Rh (space group Fm-3m), self-supporting film (orientation (110), thickness 0.67 nm), thickness: 5 atomic layers, top-side adsorbate: ordered Cl at 9.8 atoms/nm², temperature: 300 K, transport direction: [1-10], partitioning: atomic-sphere projection | r2SCAN meta-GGA (remark: magnetic here, unlike the bulk, perhaps spuriously; functionals differ widely on its moments; the adsorbed atoms are so close that they probably repel and overlap) | share of the ballistic conductance (on the adsorbed Cl): 5.1 % | share of the ballistic conductance (layer 1 from the top): 17.9 % | share of the ballistic conductance (layer 2 from the top): 20.8 % | share of the ballistic conductance (layer 3 from the top): 19.3 % | share of the ballistic conductance (layer 4 from the top): 18.0 % | share of the ballistic conductance (layer 5 from the top): 19.1 %
MoP (space group P-6m2), free-standing 3.08 nm thick (10-10) film, 22 atomic layers, unlike faces with the top one P-terminated, 300 K, current along [0001], by projection on atomic spheres | r2SCAN meta-GGA | share of the ballistic conductance (layer 13 from the top, P): 0.7 % | share of the ballistic conductance (layer 14 from the top, Mo): 7.8 % | share of the ballistic conductance (layer 15 from the top, P): 0.8 % | share of the ballistic conductance (layer 16 from the top, Mo): 7.5 % | share of the ballistic conductance (layer 17 from the top, P): 0.6 % | share of the ballistic conductance (layer 18 from the top, Mo): 7.8 %
RhAl (space group Pm-3m), self-supporting film (orientation (111), thickness 3.01 nm), thickness 35 atomic layers, two Al-terminated surfaces, T = 300 K, I ∥ [10-1], resolved by atomic-sphere weights | r2SCAN meta-GGA | share of the ballistic conductance (layer 7 from the top, Al): 0.5 % | share of the ballistic conductance (layer 8 from the top, Rh): 4.5 % | share of the ballistic conductance (layer 9 from the top, Al): 0.4 % | share of the ballistic conductance (layer 10 from the top, Rh): 4.6 % | share of the ballistic conductance (layer 11 from the top, Al): 0.4 % | share of the ballistic conductance (layer 12 from the top, Rh): 4.9 %
NiAl (space group Pm-3m), free-standing 0.72 nm thick (100) film, 5 atomic layers, both faces Al-terminated, with 6.1 O atoms/nm² adsorbed in an ordered layer on the top face, 300 K, current along [010], by projection on atomic spheres | r2SCAN meta-GGA | share of the ballistic conductance (on the adsorbed O): 4.8 % | share of the ballistic conductance (layer 1 from the top, Al): 4.3 % | share of the ballistic conductance (layer 2 from the top, Ni): 38.4 % | share of the ballistic conductance (layer 3 from the top, Al): 3.5 % | share of the ballistic conductance (layer 4 from the top, Ni): 41.8 % | share of the ballistic conductance (layer 5 from the top, Al): 7.1 %
VSi2 (space group P6222), self-supporting film (orientation (0001), thickness 0.84 nm), thickness 4 ML, temperature 300 K, current direction [11-20], resolved by atomic-sphere weights | r2SCAN meta-GGA (remark: magnetic here, unlike the bulk, perhaps spuriously) | share of the ballistic conductance (layer 1 from the top, V/Si): 27.3 % | share of the ballistic conductance (layer 2 from the top, V/Si): 27.6 % | share of the ballistic conductance (layer 3 from the top, V/Si): 23.1 % | share of the ballistic conductance (layer 4 from the top, V/Si): 22.0 %
CoSi2 (space group Fm-3m), self-supporting film (orientation (100), thickness 0.71 nm), 5 atomic layers thick, Si-terminated top and bottom, top side covered with 7.1 ordered F adatoms per nm², current in the [011] direction at 300 K, site-projected within atomic spheres | r2SCAN meta-GGA | share of the ballistic conductance (on the adsorbed F): 0.7 % | share of the ballistic conductance (layer 1 from the top, Si): 11.4 % | share of the ballistic conductance (layer 2 from the top, Co): 30.1 % | share of the ballistic conductance (layer 3 from the top, Si): 6.0 % | share of the ballistic conductance (layer 4 from the top, Co): 33.8 % | share of the ballistic conductance (layer 5 from the top, Si): 18.0 %
RuAl (space group Pm-3m), free-standing 0.63 nm thick (110) film, 3 atomic layers, with 7.9 Cl atoms/nm² adsorbed in an ordered layer on the top face, 300 K, current along [001], by projection on atomic spheres | r2SCAN meta-GGA (remark: magnetic here, unlike the bulk, perhaps spuriously; functionals differ widely on its moments; the adsorbed atoms are so close that they probably repel and overlap) | share of the ballistic conductance (on the adsorbed Cl): 1.6 % | share of the ballistic conductance (layer 1 from the top, Al/Ru): 29.3 % | share of the ballistic conductance (layer 2 from the top, Al/Ru): 31.9 % | share of the ballistic conductance (layer 3 from the top, Al/Ru): 37.2 %
TiN (space group Fm-3m), self-supporting film (orientation (110), thickness 0.45 nm), thickness 3 ML, temperature 300 K, current direction [1-10], resolved by atomic-sphere weights | r2SCAN meta-GGA | share of the ballistic conductance (layer 1 from the top, Ti/N): 41.1 % | share of the ballistic conductance (layer 2 from the top, Ti/N): 17.7 %
MoSi2 (space group I4/mmm), self-supporting film (orientation (110), thickness 0.68 nm), thickness: 3 atomic layers, top-side adsorbate: ordered F at 5.6 atoms/nm², temperature: 300 K, transport direction: [1-1-1], partitioning: atomic-sphere projection | r2SCAN meta-GGA | share of the ballistic conductance (on the adsorbed F): 2.1 % | share of the ballistic conductance (layer 1 from the top, Mo/Si): 47.0 % | share of the ballistic conductance (layer 2 from the top, Mo/Si): 8.1 % | share of the ballistic conductance (layer 3 from the top, Mo/Si): 42.8 %
Cu (space group Fm-3m), self-supporting film (orientation (100), thickness 0.72 nm), thickness: 4 atomic layers, top-side adsorbate: ordered H at 7.8 atoms/nm², temperature: 300 K, transport direction: [011], partitioning: atomic-sphere projection | r2SCAN meta-GGA | share of the ballistic conductance (on the adsorbed H): 1.9 % | share of the ballistic conductance (layer 1 from the top): 25.9 % | share of the ballistic conductance (layer 2 from the top): 24.5 % | share of the ballistic conductance (layer 3 from the top): 23.6 % | share of the ballistic conductance (layer 4 from the top): 24.1 %
IrAl (space group Pm-3m), self-supporting film (orientation (111), thickness 0.78 nm), thickness 9 atomic layers, two Al-terminated surfaces, T = 300 K, I ∥ [10-1], resolved by atomic-sphere weights | r2SCAN meta-GGA | share of the ballistic conductance (layer 1 from the top, Al): 3.4 % | share of the ballistic conductance (layer 2 from the top, Ir): 23.5 % | share of the ballistic conductance (layer 3 from the top, Al): 1.9 % | share of the ballistic conductance (layer 4 from the top, Ir): 20.6 % | share of the ballistic conductance (layer 5 from the top, Al): 1.3 %
Ag (space group Fm-3m), self-supporting film (orientation (110), thickness 0.73 nm), thickness 5 ML, temperature 300 K, current direction [1-10], resolved by atomic-sphere weights | r2SCAN meta-GGA | share of the ballistic conductance (layer 1 from the top): 19.9 % | share of the ballistic conductance (layer 2 from the top): 19.9 % | share of the ballistic conductance (layer 3 from the top): 20.5 %